Simulation summary

At the vdW-DF3-opt2 level, CaGeS2 in Fd-3m shows a calculated band gap of 2.1 eV. At the DFT-LDA level, Y4P3Bi in #221 (at 0.5 gigapascals) shows a calculated band gap of 0.0 eV. According to r2SCAN+rVV10, cubic TiPbO3 in #221 has a calculated band gap of 1.9 eV. According to PBEsol+DMFT, CuS2C2O6F6 in #2 (uniaxially strained by -1% along [010]) has a calculated band gap of 5.0 eV. At the DD-r2SCANH level, C5N4 in #161 (at 2 gigapascals) shows a calculated band gap of 9.2 eV. According to HSE06+D3(BJ), SbS2 in C2/m (+1.5% biaxial strain in the (001) plane) has a calculated band gap of 1.7 eV. According to r²SCAN, Na2ZnBr4 in Cmmm (+1% biaxial strain in the (001) plane) has a calculated band gap of 3.8 eV. At the PBEsol+U level, Mn2LuBaO6 in #123 shows a calculated band gap of 0.0 eV. According to r²SCAN, hexagonal NiMg2 has a calculated band gap of 0.0 eV. According to HSE, TiMoSeTe3 in P-6m2 (on the lattice of NbMoSeTe3) has a calculated band gap of 0.0 eV. According to r2SCAN+D3(BJ), OF2 in Pnma has a calculated band gap of 3.1 eV. According to r²SCAN, CuAuK2Te2 in #12 has a calculated band gap of 1.5 eV. According to HISS, GaPd5Zr in #123 (uniaxially strained by +2% along [001]) has a calculated band gap of 0.0 eV. At the sX-LDA level, HfSn2Br8 in #12 shows a calculated band gap of 2.7 eV. According to GGA-PBEsol, CrLaCl2F4 in #139 (spin-restricted) has a calculated band gap of 0.0 eV. At the HISS level, NbTe2 in #187 shows a calculated band gap of 0.0 eV. Experimentally, NbTe2 (phase not stated) has a band gap of 0 eV (metallic, no gap). At the mBEEF level, Mg3P2 in #12 ((001) plane strained biaxially by -0.8%) shows a calculated band gap of 2.0 eV. When unstrained Mg3P2 (Ia-3) is measured, the band gap is 1.6 eV (approximate value). According to SOGGA, Au2GeO3 in #44 has a calculated band gap of 0.0 eV. At the mTASK level, Cu2NiTaTi in #129 ((110) plane strained biaxially by -2.4%) shows a calculated band gap of 0.0 eV. At the HSE level, AgC2N3 in #62 ((100) plane strained biaxially by -2.4%) shows a calculated band gap of 4.7 eV. At the HSE level, Ga2AgCuSe4 in #1 shows a calculated band gap of 0.2 eV. At the GGA-PBEsol level, Ga3In2P5 in #8 (uniaxial ε_[010] = +2.4%, ε⊥ = 0) shows a calculated band gap of 1.0 eV. Experimentally, Ga0.6In0.4P (alloy, F-43m) has an optical gap of 1.85 eV (continuous film 3-3.5 nm thick on GaP(111), ion-implanted and annealed, light absorption edge extrapolation). According to HSE, Ni2Au3Ba in #191 has a calculated band gap of 0.0 eV. According to HSE, wurtzite-stannite ZnCu2GeS4 in #31 (uniaxially strained by +0.8% along [010]) has a calculated band gap of 1.8 eV. In the lab, unstrained ZnCu2GeS4 (wurtz-stannite, Pmn21) shows a band gap of 2.02 eV (300 K, indirect, average or recommended value).